1. SrGaTaO5 (space group C2/c), temperature: 300: Boltzmann equation in the hybrid HSE06 average lattice thermal conductivity at room temperature from the Boltzmann transport equation (HSE06) 4.57 W/mK, κL along the lowest-κ direction at room temperature (HSE06, BTE) 3.65 W/mK, HSE06 Boltzmann-transport lattice thermal conductivity anisotropy (highest/lowest direction) at room temperature 1.61, average fractional linewidth Γ/ω at room temperature from the HSE06 phonon BTE 2.44 %, wave-like tunneling fraction of κL at room temperature from the Boltzmann transport equation with HSE06 9.30 %
2. Y₃ScO₆ (yttrium scandium oxide) (space group Ia-3), temperature: 300: Boltzmann equation in the hybrid HSE06 average lattice thermal conductivity at room temperature from the Boltzmann transport equation (HSE06) 8.35 W/mK, κL along the lowest-κ direction at room temperature (HSE06, BTE) 8.35 W/mK, HSE06 Boltzmann-transport lattice thermal conductivity anisotropy (highest/lowest direction) at room temperature 1.00, average fractional linewidth Γ/ω at room temperature from the HSE06 phonon BTE 1.82 %, wave-like tunneling fraction of κL at room temperature from the Boltzmann transport equation with HSE06 9.84 %
3. ZrSi2O6 (space group C2/c), temperature: 300: Boltzmann equation in the hybrid HSE06 average lattice thermal conductivity at room temperature from the Boltzmann transport equation (HSE06) 10.01 W/mK, κL along the lowest-κ direction at room temperature (HSE06, BTE) 8.15 W/mK, HSE06 Boltzmann-transport lattice thermal conductivity anisotropy (highest/lowest direction) at room temperature 1.59, average fractional linewidth Γ/ω at room temperature from the HSE06 phonon BTE 1.15 %, wave-like tunneling fraction of κL at room temperature from the Boltzmann transport equation with HSE06 3.36 %
4. Sr₆ScAl(BO₃)₆ (space group R-3), temperature: 300: Boltzmann equation in the hybrid HSE06 average lattice thermal conductivity at room temperature from the Boltzmann transport equation (HSE06) 2.44 W/mK, κL along the lowest-κ direction at room temperature (HSE06, BTE) 2.17 W/mK, HSE06 Boltzmann-transport lattice thermal conductivity anisotropy (highest/lowest direction) at room temperature 1.36, average fractional linewidth Γ/ω at room temperature from the HSE06 phonon BTE 2.33 %, wave-like tunneling fraction of κL at room temperature from the Boltzmann transport equation with HSE06 17.44 %
5. Na₅TaO₅ (sodium tantalum oxide) (space group C2/c), temperature: 300: Boltzmann equation in the hybrid HSE06 average lattice thermal conductivity at room temperature from the Boltzmann transport equation (HSE06) 2.77 W/mK, κL along the lowest-κ direction at room temperature (HSE06, BTE) 2.27 W/mK, HSE06 Boltzmann-transport lattice thermal conductivity anisotropy (highest/lowest direction) at room temperature 1.50, average fractional linewidth Γ/ω at room temperature from the HSE06 phonon BTE 3.59 %, wave-like tunneling fraction of κL at room temperature from the Boltzmann transport equation with HSE06 16.55 %
6. CaCd2O3 (space group Cmcm), temperature: 300: Boltzmann equation in the hybrid HSE06 average lattice thermal conductivity at room temperature from the Boltzmann transport equation (HSE06) 11.34 W/mK, κL along the lowest-κ direction at room temperature (HSE06, BTE) 8.03 W/mK, HSE06 Boltzmann-transport lattice thermal conductivity anisotropy (highest/lowest direction) at room temperature 2.18, average fractional linewidth Γ/ω at room temperature from the HSE06 phonon BTE 3.00 %, wave-like tunneling fraction of κL at room temperature from the Boltzmann transport equation with HSE06 2.15 %
7. Ti₃GeO₈ (space group P2/m), temperature: 300: Boltzmann equation in the hybrid HSE06 average lattice thermal conductivity at room temperature from the Boltzmann transport equation (HSE06) 5.61 W/mK, lowest principal lattice thermal conductivity κ_lat at room temperature with the HSE06 hybrid functional 3.93 W/mK, lattice thermal conductivity anisotropy κ_max/κ_min at room temperature (HSE06) 2.09, mean phonon Γ/ω (HSE06, 300 K) 6.0 %, wave-like tunneling fraction of κL at room temperature from the Boltzmann transport equation with HSE06 18.96 %
8. rhodium diarsenide (RhAs₂) (space group P2₁/c), temperature: 300: Boltzmann equation in the hybrid HSE06 average lattice thermal conductivity at room temperature from the Boltzmann transport equation (HSE06) 33.35 W/mK, κL along the lowest-κ direction at room temperature (HSE06, BTE) 28.90 W/mK, HSE06 Boltzmann-transport lattice thermal conductivity anisotropy (highest/lowest direction) at room temperature 1.24, average fractional linewidth Γ/ω at room temperature from the HSE06 phonon BTE 0.20 %, wave-like tunneling fraction of κL at room temperature from the Boltzmann transport equation with HSE06 0.00 %
9. ordered Mg₀.₂Hg₀.₈Te (space group I-4), temperature: 300, grain: 20: Boltzmann equation in the hybrid HSE06 average lattice thermal conductivity at room temperature from the Boltzmann transport equation (HSE06) 1.10 W/mK, κL along the lowest-κ direction at room temperature (HSE06, BTE) 1.10 W/mK, HSE06 Boltzmann-transport lattice thermal conductivity anisotropy (highest/lowest direction) at room temperature 1.00, average fractional linewidth Γ/ω at room temperature from the HSE06 phonon BTE 6.68 %, wave-like tunneling fraction of κL at room temperature from the Boltzmann transport equation with HSE06 8.07 %, κl,avg (HSE06, T = 300 K, grain size 20 nm) 0.305 W/mK
10. CaV₂(PO₄)₂F₂ (space group C2), temperature: 300: Boltzmann equation in the hybrid HSE06 (remark: without scattering by spins) average lattice thermal conductivity at room temperature from the Boltzmann transport equation (HSE06) 1.50 W/mK, κL along the lowest-κ direction at room temperature (HSE06, BTE) 1.37 W/mK, HSE06 Boltzmann-transport lattice thermal conductivity anisotropy (highest/lowest direction) at room temperature 1.17
11. MgHgTe2 (space group R3m), temperature: 300: Boltzmann equation in the hybrid HSE06 average lattice thermal conductivity at room temperature from the Boltzmann transport equation (HSE06) 2.49 W/mK, κL along the lowest-κ direction at room temperature (HSE06, BTE) 1.99 W/mK, HSE06 Boltzmann-transport lattice thermal conductivity anisotropy (highest/lowest direction) at room temperature 1.37, average fractional linewidth Γ/ω at room temperature from the HSE06 phonon BTE 4.00 %
12. Hg₂ZnTe₃ (mercury zinc telluride) (space group Imm2), temperature: 300: Boltzmann equation in the hybrid HSE06 average lattice thermal conductivity at room temperature from the Boltzmann transport equation (HSE06) 1.41 W/mK, κL along the lowest-κ direction at room temperature (HSE06, BTE) 1.33 W/mK, HSE06 Boltzmann-transport lattice thermal conductivity anisotropy (highest/lowest direction) at room temperature 1.16, average fractional linewidth Γ/ω at room temperature from the HSE06 phonon BTE 4.74 %, wave-like tunneling fraction of κL at room temperature from the Boltzmann transport equation with HSE06 4.74 %
13. TlPt2S3 (space group P-3m1), temperature: 300: Boltzmann equation in the hybrid HSE06+D3 (remark: relaxed again to a c axis 11% shorter than its try's) average lattice thermal conductivity at room temperature from the Boltzmann transport equation (HSE06) 3.21 W/mK, κL along the lowest-κ direction at room temperature (HSE06, BTE) 0.98 W/mK, HSE06 Boltzmann-transport lattice thermal conductivity anisotropy (highest/lowest direction) at room temperature 4.39, average fractional linewidth Γ/ω at room temperature from the HSE06 phonon BTE 0.94 %, wave-like tunneling fraction of κL at room temperature from the Boltzmann transport equation with HSE06 4.91 %
14. Ruddlesden-Popper Ba₂ZrO₄, temperature: 300: Boltzmann equation in the hybrid HSE06 average lattice thermal conductivity at room temperature from the Boltzmann transport equation (HSE06) 3.23 W/mK, κL along the lowest-κ direction at room temperature (HSE06, BTE) 2.65 W/mK, HSE06 Boltzmann-transport lattice thermal conductivity anisotropy (highest/lowest direction) at room temperature 1.33, average fractional linewidth Γ/ω at room temperature from the HSE06 phonon BTE 5.25 %, wave-like tunneling fraction of κL at room temperature from the Boltzmann transport equation with HSE06 9.86 %
15. Zn₅OS₄ (space group I-4m2), temperature: 300: Boltzmann equation in the hybrid HSE06 average lattice thermal conductivity at room temperature from the Boltzmann transport equation (HSE06) 14.55 W/mK, κL along the lowest-κ direction at room temperature (HSE06, BTE) 12.58 W/mK, HSE06 Boltzmann-transport lattice thermal conductivity anisotropy (highest/lowest direction) at room temperature 1.23, average fractional linewidth Γ/ω at room temperature from the HSE06 phonon BTE 2.39 %, wave-like tunneling fraction of κL at room temperature from the Boltzmann transport equation with HSE06 1.75 %
16. AlGeTe (space group R-3m), temperature: 300: Boltzmann equation in the hybrid HSE06+D3 average lattice thermal conductivity at room temperature from the Boltzmann transport equation (HSE06) 17.84 W/mK, κL along the lowest-κ direction at room temperature (HSE06, BTE) 3.44 W/mK, HSE06 Boltzmann-transport lattice thermal conductivity anisotropy (highest/lowest direction) at room temperature 7.29, average fractional linewidth Γ/ω at room temperature from the HSE06 phonon BTE 0.38 %, wave-like tunneling fraction of κL at room temperature from the Boltzmann transport equation with HSE06 0.23 %
17. MgTiN₂ (magnesium titanium nitride) (space group P2/c), temperature: 300: Boltzmann equation in the hybrid HSE06 average lattice thermal conductivity at room temperature from the Boltzmann transport equation (HSE06) 6.84 W/mK, κL along the lowest-κ direction at room temperature (HSE06, BTE) 4.50 W/mK, HSE06 Boltzmann-transport lattice thermal conductivity anisotropy (highest/lowest direction) at room temperature 1.82, average fractional linewidth Γ/ω at room temperature from the HSE06 phonon BTE 4.57 %, wave-like tunneling fraction of κL at room temperature from the Boltzmann transport equation with HSE06 10.32 %
18. Ca₃AlAs₃ (calcium aluminum arsenide) (space group Pnma), temperature: 300: Boltzmann equation in the hybrid HSE06 average lattice thermal conductivity at room temperature from the Boltzmann transport equation (HSE06) 2.21 W/mK, κL along the lowest-κ direction at room temperature (HSE06, BTE) 1.45 W/mK, HSE06 Boltzmann-transport lattice thermal conductivity anisotropy (highest/lowest direction) at room temperature 2.40, average fractional linewidth Γ/ω at room temperature from the HSE06 phonon BTE 1.42 %, wave-like tunneling fraction of κL at room temperature from the Boltzmann transport equation with HSE06 10.42 %
19. Na₄IrO₄ (sodium iridium oxide) (space group I4/m), temperature: 300: Boltzmann equation in the hybrid HSE06 (remark: without scattering by spins) average lattice thermal conductivity at room temperature from the Boltzmann transport equation (HSE06) 4.07 W/mK, κL along the lowest-κ direction at room temperature (HSE06, BTE) 3.71 W/mK, HSE06 Boltzmann-transport lattice thermal conductivity anisotropy (highest/lowest direction) at room temperature 1.15
20. barium metatantalate (BaTa₂O₆) (space group Cmcm), temperature: 300: Boltzmann equation in the hybrid HSE06 average lattice thermal conductivity at room temperature from the Boltzmann transport equation (HSE06) 2.65 W/mK, κL along the lowest-κ direction at room temperature (HSE06, BTE) 1.40 W/mK, HSE06 Boltzmann-transport lattice thermal conductivity anisotropy (highest/lowest direction) at room temperature 3.59, average fractional linewidth Γ/ω at room temperature from the HSE06 phonon BTE 3.74 %, wave-like tunneling fraction of κL at room temperature from the Boltzmann transport equation with HSE06 29.27 %
21. stannic sulfate (Sn(SO₄)₂) (space group C2/c), temperature: 300: Boltzmann equation in the hybrid HSE06+D3 average lattice thermal conductivity at room temperature from the Boltzmann transport equation (HSE06) 1.24 W/mK, average fractional linewidth Γ/ω at room temperature from the HSE06 phonon BTE 4.61 %, wave-like tunneling fraction of κL at room temperature from the Boltzmann transport equation with HSE06 18.92 %
22. Ag₂GaAlS₄ (silver gallium aluminum sulfide) (space group I-4), temperature: 300: Boltzmann equation in the hybrid HSE06 average lattice thermal conductivity at room temperature from the Boltzmann transport equation (HSE06) 1.30 W/mK, κL along the lowest-κ direction at room temperature (HSE06, BTE) 1.15 W/mK, HSE06 Boltzmann-transport lattice thermal conductivity anisotropy (highest/lowest direction) at room temperature 1.19, average fractional linewidth Γ/ω at room temperature from the HSE06 phonon BTE 3.57 %, wave-like tunneling fraction of κL at room temperature from the Boltzmann transport equation with HSE06 9.16 %
23. YTa3O9 (space group P21/m), temperature: 300: Boltzmann equation in the hybrid HSE06 average lattice thermal conductivity at room temperature from the Boltzmann transport equation (HSE06) 5.26 W/mK, κL along the lowest-κ direction at room temperature (HSE06, BTE) 3.97 W/mK, HSE06 Boltzmann-transport lattice thermal conductivity anisotropy (highest/lowest direction) at room temperature 1.87, average fractional linewidth Γ/ω at room temperature from the HSE06 phonon BTE 2.43 %, wave-like tunneling fraction of κL at room temperature from the Boltzmann transport equation with HSE06 11.77 %
24. Ge₃As₂P (space group C2/m), temperature: 300: Boltzmann equation in the hybrid HSE06+D3 (remark: relaxed again to an a axis 9% shorter than its try's) average lattice thermal conductivity at room temperature from the Boltzmann transport equation (HSE06) 15.29 W/mK, κL along the lowest-κ direction at room temperature (HSE06, BTE) 3.92 W/mK, HSE06 Boltzmann-transport lattice thermal conductivity anisotropy (highest/lowest direction) at room temperature 7.25, average fractional linewidth Γ/ω at room temperature from the HSE06 phonon BTE 0.38 %, wave-like tunneling fraction of κL at room temperature from the Boltzmann transport equation with HSE06 0.35 %
25. Sc₃GaO₆ (scandium gallium oxide) (space group R-3), temperature: 300: Boltzmann equation in the hybrid HSE06 average lattice thermal conductivity at room temperature from the Boltzmann transport equation (HSE06) 12.35 W/mK, lowest principal lattice thermal conductivity κ_lat at room temperature with the HSE06 hybrid functional 11.71 W/mK, HSE06 Boltzmann-transport lattice thermal conductivity anisotropy (highest/lowest direction) at room temperature 1.08, average fractional linewidth Γ/ω at room temperature from the HSE06 phonon BTE 1.59 %, wave-like tunneling fraction of κL at room temperature from the Boltzmann transport equation with HSE06 6.54 %
26. Sr2Zr7O16 (space group R-3), temperature: 300: Boltzmann equation in the hybrid HSE06 average lattice thermal conductivity at room temperature from the Boltzmann transport equation (HSE06) 5.75 W/mK, κL along the lowest-κ direction at room temperature (HSE06, BTE) 5.43 W/mK, HSE06 Boltzmann-transport lattice thermal conductivity anisotropy (highest/lowest direction) at room temperature 1.18, average fractional linewidth Γ/ω at room temperature from the HSE06 phonon BTE 2.42 %, wave-like tunneling fraction of κL at room temperature from the Boltzmann transport equation with HSE06 12.60 %
27. Y2CTe (space group P63/mmc), temperature: 300: Boltzmann equation in the hybrid HSE06 (remark: without scattering by electrons; metallic, and in good metals electrons carry most of the heat; the lattice part leaves out scattering by electrons, so may be too high) average lattice thermal conductivity at room temperature from the Boltzmann transport equation (HSE06) 5.42 W/mK, κL along the lowest-κ direction at room temperature (HSE06, BTE) 5.17 W/mK, HSE06 Boltzmann-transport lattice thermal conductivity anisotropy (highest/lowest direction) at room temperature 1.15
28. iron(III) vanadate (FeVO₄) (space group Cmcm), temperature: 300: Boltzmann equation in the hybrid HSE06 (remark: without scattering by spins) average lattice thermal conductivity at room temperature from the Boltzmann transport equation (HSE06) 8.11 W/mK, κL along the lowest-κ direction at room temperature (HSE06, BTE) 6.88 W/mK, HSE06 Boltzmann-transport lattice thermal conductivity anisotropy (highest/lowest direction) at room temperature 1.44
29. SrFe₂OS₂ (space group Pmmn), temperature: 300: Boltzmann equation in the hybrid HSE06 (remark: without scattering by spins) average lattice thermal conductivity at room temperature from the Boltzmann transport equation (HSE06) 2.91 W/mK, κL along the lowest-κ direction at room temperature (HSE06, BTE) 2.28 W/mK, HSE06 Boltzmann-transport lattice thermal conductivity anisotropy (highest/lowest direction) at room temperature 1.52
30. SrSiO3 (space group P-1), temperature: 300: Boltzmann equation in the hybrid HSE06 average lattice thermal conductivity at room temperature from the Boltzmann transport equation (HSE06) 2.19 W/mK, κL along the lowest-κ direction at room temperature (HSE06, BTE) 1.72 W/mK, HSE06 Boltzmann-transport lattice thermal conductivity anisotropy (highest/lowest direction) at room temperature 1.66, average fractional linewidth Γ/ω at room temperature from the HSE06 phonon BTE 2.33 %, wave-like tunneling fraction of κL at room temperature from the Boltzmann transport equation with HSE06 14.45 %
31. ZnAlAsS (space group Pmn2₁), temperature: 300, grain: 20: Boltzmann equation in the hybrid HSE06 average lattice thermal conductivity at room temperature from the Boltzmann transport equation (HSE06) 17.25 W/mK, κL along the lowest-κ direction at room temperature (HSE06, BTE) 16.82 W/mK, HSE06 Boltzmann-transport lattice thermal conductivity anisotropy (highest/lowest direction) at room temperature 1.06, average fractional linewidth Γ/ω at room temperature from the HSE06 phonon BTE 0.99 %, wave-like tunneling fraction of κL at room temperature from the Boltzmann transport equation with HSE06 0.48 %, κl,avg (HSE06, T = 300 K, grain size 20 nm) 3.027 W/mK
32. MgFeCrO₄ (magnesium iron chromium oxide) (space group Imma), temperature: 300: Boltzmann equation in the hybrid HSE06 (remark: without scattering by spins) average lattice thermal conductivity at room temperature from the Boltzmann transport equation (HSE06) 30.80 W/mK, κL along the lowest-κ direction at room temperature (HSE06, BTE) 29.88 W/mK, HSE06 Boltzmann-transport lattice thermal conductivity anisotropy (highest/lowest direction) at room temperature 1.08